compound & symmetry & case & functional & computed VBM–CBM gap [eV] \\
\hline
SnCrO4 & No. 119 & (100)-oriented surface, t_film = 5.7 Å & HSE06 & 0.35 \\